formula	space group	functional	ωp [eV]	Fermi-surface rms average of vF [×10⁵ m/s]	ρ·λ [×10⁻¹⁶ Ω m²]	minimum unscreened plasma frequency [eV]	max. plasma freq. [eV]	ρλ along the most favorable axis [×10⁻¹⁶ Ω m²]
CaLaAl	C2/m	DFT-r2SCAN	1.32	2.19	66.8	1.17	1.57	51.0